Computed values

formula & symmetry & system & method & remark & result \\
\hline
initially clean Mo(100) after adsorption of 10.1 N atoms per nm² & - & reaction N(g) → N(surface), 0.79 nm² cell & rev-vdW-DF2//r2SCAN+rVV10 & r2SCAN+rVV10 missed its lab check; a rebuilt layer, which a real surface needn't reach; r2SCAN+rVV10's magnetism here may be an artefact & avg. reaction energy, zero to current coverage -7.20 eV \\
Cp-covered Ru(0001) & - & 1.59 nm² cell & optB88-vdW//rev-vdW-DF2 & not checked against measurements; lies above a mixture of thinner and denser layers in rev-vdW-DF2 & integral formation energy per adsorbate at 3.8 nm⁻², CH$_4$(g)/H$_2$(g) references 4.59 eV \\
monoclinic ZrO2 & P21/c & N on O's site next to interstitial H, charge +1, spin 1/2, on the O site with 3 Zr at a mean 2.09 Å, about C1 symmetry, nucleus: O with 3 Zr at 2.07 to 2.15 Å, 2.67 Å from the atom with the most spin & r2SCAN on HSE06 geometries & this charge is never the stable one & ¹⁷O nuclear quadrupole coupling e²Qq/h 0.69 MHz; ∫(ρ↑ − ρ↓) dV over the atom's Voronoi cell 0.019 electrons \\
gas-phase formation of CH$_3$OSi(OCH$_3$)(SiH$_3$)OCH$_3$ and SiH$_3$OCH$_3$ from Si(OCH$_3$)$_4$ and Si$_2$H$_6$ by silylation & - & - & ωB97M-V//ωB97X-D3(BJ) & not checked against measurements & ΔH$_{rxn}$ at 298 K 46.8 kJ/mol; reaction Gibbs free energy (T = 100 °C, p = 1 bar) 34.5 kJ/mol; reaction Gibbs free energy (T = 200 °C, p = 1 bar) 31.4 kJ/mol; reaction Gibbs free energy (T = 300 °C, p = 1 bar) 28.3 kJ/mol; reaction Gibbs free energy (T = 400 °C, p = 1 bar) 25.3 kJ/mol \\
SiMe2(NMe2)2 adsorbed on fluorinated monoclinic HfO2(-111), with 18.3 F per nm² & - & coverage 0.76 per nm², intact & rev-vdW-DF2//r2SCAN+rVV10 & not checked against measurements; the surface is metastable, as it has a lower form; a bond of the surface opens & adsorption energy, negative when adsorption is favourable -1.84 eV \\
the reaction Ru(Me-amd)(CO)* → Ru(CO)* + Me-amd* on Al-terminated RuAl(100) & - & Me-amd: N,N'-dimethylacetamidinate & rev-vdW-DF2 & - & Ru-N bond length in the transition state (breaking bond) 3.81 Å; TS imaginary mode frequency with a frozen slab (absolute value) 35 cm-1; net charge on the adsorbate at the saddle point (Bader partitioning) -2.66 e; zero-point energy correction to the forward activation energy 0.00 eV \\
product complex of the gas-phase reaction Hf(CH3)2Cp2 + SiH(OSiH3)3 → HfH(CH3)2Cp + Si(OSiH3)3(cyclo[CHCHCHCHCH]) & - & singlet; second reactant: a molecular model of a hydride; surface modeled: silica & ωB97X-D3(BJ) & - & entropy relative to the separated reactants at 298 K and 1 bar -222.5 J/(mol K); d(Hf–Si) of the additional bond between the reactants 3.16 Å; MBO of the extra Hf–Si bond between the two reactants 0.26; d(Hf–H) of the additional bond between the reactants 2.21 Å; MBO of the extra Hf–H bond between the two reactants 0.18; d(Hf–O) of the additional bond between the reactants 2.32 Å \\
LaF$_3$ (0001) & - & reaction La* + 3 F* + SiBr4(g) → La vacancy + LaF2Br(g) + SiFBr3(g) at a top La atom (originally bonded to 9 F), 1.33 nm² cell & rev-vdW-DF2//r2SCAN+rVV10 & r2SCAN+rVV10 missed its lab check on which materials etch & ΔE$_{overall}$ per atom removed 4.85 eV \\
threefold-coordinated Ga atom with one dangling bond and three As neighbours, near the interface between HfO$_2$ and GaAs(110) & - & 0.9 Å into the GaAs from interface 2, the lower (110) face of GaAs against HfO2 & TASK & one site in one model; the same calculation in HSE06 failed its lab check on Si and SiC & U_eff (q = 0) 0.21 eV \\
Si-H cleavage reaction between the HF$_2$⁻ anion and SiGe in aqueous media (cluster model: Si(GeH$_3$)$_2$F-H) & - & 3 further explicit waters, etchant at 1 mol/L, associative path & ωB97M-V/C-PCM//B3LYP-D4 & this method missed its lab check; B3LYP-D4 and ωB97M-V disagree, so the saddle may be misplaced & activation free energy at 25 °C (largest rise from the reactants or any earlier minimum) 56.9 kJ/mol; log10 of the per-bond transition state theory rate in s⁻¹ at 25 °C in 1 M etchant 2.8 \\
gaseous TiFCl2 & - & name: dichlorofluorotitanium & binary-encounter-Bethe (BEB) theory on Hartree-Fock orbitals with an ωB97M-V threshold & not checked against measurements; Hartree-Fock's electronic state may differ from DFT's & total ionisation cross section σ$_{ion}$ for 10 eV electrons 0.0689 Å²; total ionisation cross section σ$_{ion}$ for 12 eV electrons 0.424 Å²; total ionisation cross section σ$_{ion}$ for 15 eV electrons 1.41 Å²; total ionisation cross section σ$_{ion}$ for 20 eV electrons 3.76 Å²; total ionisation cross section σ$_{ion}$ for 30 eV electrons 6.96 Å²; total ionisation cross section σ$_{ion}$ for 50 eV electrons 9.59 Å² \\
(112) slab of tetragonal WSi$_2$ with one Ta atom substituted at the W site 3.1 Å below its Si-terminated surface & - & - & r2SCAN+rVV10 on rescaled rev-vdW-DF2 geometries & the same calculation in rev-vdW-DF2 missed its lab check on pure metals & E$_f$(Ta_W) with respect to solid Ta and W -0.10 eV; ΔE$_{seg}$ (this site minus the equivalent site at 5.1 Å depth) -0.05 eV \\
BaTiO3 & P4mm & tetragonal perovskite structure, in shear on (010) along [001], other stresses relaxed & r2SCAN meta-GGA & this method missed its lab check; in r2SCAN the structure is unstable, or nearly so, even before it's strained; earlier instabilities weren't tested & ideal shear strength (ISS) taken as the first peak in true stress 9.97 GPa \\
Si substituting for Co at the B20 CoSi(001)/Ti-terminated TiN(111) coincidence interface & - & substituting for Co 1.0 Å from the interface plane, one antisite atom per 1.15 nm², matched at 6:15 surface cells, rotated by 0°, TiN strained by 1.5% and -2.4% & r2SCAN meta-GGA & not checked against measurements; an idealized interface, with no sites tried inside the TiN; the host has moments that may be an artifact; the interface was relaxed in a higher electronic state & solute segregation energy, referenced to a substitutional site in bulk CoSi (negative values favour segregation) -2.04 eV \\
fully CH$_3$-functionalized Si(111), one CH$_3$ per top-layer atom & - & C atom (in CO2; bonded to 2 O, and to C of the surface) of reacted CO2 (turned into C2H3O2 (with CH3 from the slab, on Si)), coverage 0.87 per nm² & PBEsol ΔSCF on r2SCAN+rVV10 geometries & not checked against measurements; other products may be lower; less sure, as electrons probably drifted into a level that the hole pulls down & C 1s chemical shift referenced to the carbon atom bonded to 2 O in the free CO$_2$ molecule -5.48 eV \\
alpha-quartz SiO$_2$ & P3$_2$21, No. 154 & H$_{i}$-N$_{O}$ associate, charge 0, atom: O with 2 Si at 1.62 Å, 2.3 Å from the defect & PBEsol ΔSCF on r2SCAN geometries & such values missed their lab check & ΔE$_B$(O 1s) relative to the perfect crystal 0.16 eV \\
4H-SiC & - & O$_{i}$-C$_{i}$ associate, 4H polytype, charge 0, on the C site with 4 Si at 1.88 to 1.90 Å, atom: O with 1 C at 1.48 Å and 2 Si at 1.66 to 1.74 Å, part of the defect & r2SCAN ΔSCF & such values missed their lab check & O 1s XPS chemical shift vs. O on the C site (q = +2) -1.03 eV; O 1s initial-state CLS vs. O_C (q = +2) -1.81 eV; final-state relaxation contribution to the O 1s BE shift (reference: O on the C sublattice at charge +2) 0.78 eV \\
bismuth adatom on a free-standing trigonal-prismatic (2H) MoSe$_2$ monolayer & - & - & HSE06 hybrid DFT & such values missed their lab check & (0/+) thermodynamic transition level above the valence band edge 0.47 eV; (0/+) thermodynamic transition level below the conduction band edge 1.51 eV; absolute (+1/0) transition level (vacuum level = 0) -5.26 eV \\
reaction SiOCH(CH2N(CH3)2)(CH3)* → dmap* + Si* on Ni/Si-terminated NiSi(111) & - & dmap: 1-dimethylamino-2-propoxide & rev-vdW-DF2 & not checked against measurements & ΔE$_{rxn}$ (species adsorbed separately) -0.19 eV \\
third transition state in the aqueous cleavage of the Si-Si bond of Si(OH)2F-SiH3 (a cluster model of silicon) by F⁻ & - & 3 further explicit waters, etchant at 1 mol/L, associative path; at this point: H transfer & ωB97M-V/SMD//B3LYP-D4 & - & IAO-derived charge of the silicon center 2.02 e; charge of the departing Si atom in the intrinsic atomic orbital basis -0.10 e \\
low-density non-crystalline InGaZnO$_4$ (mass density 4.75 g/cm³) & - & Zn atom (bonded to 4 O; 3.41 Å from the defect) at an O vacancy holding one H (charge -1; as H on metal; the missing O was bonded to 2 In, 1 Ga and 1 Zn; nearest metals Ga at 1.7 Å, Zn at 2.6 Å, In at 2.6 Å, In at 3.0 Å and Zn at 3.4 Å) & LAK on r2SCAN geometries & such values missed their lab check; a learned potential made the glass; it may ionize in a larger cell; metals trap two of the electrons, and in HSE06 such forms are almost never as stable as charge +1; includes a lasting rearrangement of the glass & ⁶⁷Zn quadrupolar coupling constant C_Q 19.7 MHz \\
Σ3(22-1)/(001)[1-10] asymmetric tilt GB in diamond cubic C & - & - & r2SCAN meta-GGA & not checked against measurements; a lower structure may exist; may not be converged & interfacial work of separation 7.16 J m-2 \\
reaction HSO$_2$(g) → SO$_2$(g) + H(g) & - & - & r2SCAN-D4//ωB97X-D3(BJ) & not checked against measurements & bond dissociation energy D_0 1.01 eV \\
gallium zinc oxide (amorphous, 5 Ga per 1 Zn) & - & O atom (bonded to 3 Ga; 3.54 Å from the defect) at an O vacancy holding one H (charge +1; as H on metal; the missing O was bonded to 3 Ga; nearest metals Ga at 1.8 Å, Ga at 2.2 Å, Ga at 2.4 Å, Ga at 3.3 Å and Ga at 3.5 Å) & HSE06 on r2SCAN geometries & such values missed their lab check; a learned potential made the glass & C_Q(¹⁷O) 6.12 MHz \\